DFT results

1. hexagonal Pt2CdSn (P-6m2, #187), neutral vacancy on the Sn sublattice, 32-atom supercell, referenced to the pure elements: SevenNet-l3i5 (machine-learned potential) formation enthalpy 2.6 eV
2. orthorhombic Li2S (Immm, #71), neutral vacancy on the Li sublattice, +3.6% biaxial (110) strain, 24-atom supercell, Li-rich conditions: r2SCAN+rVV10 (remark: doubtful: it includes the strain energy of another functional's geometry) formation enthalpy 3.8 eV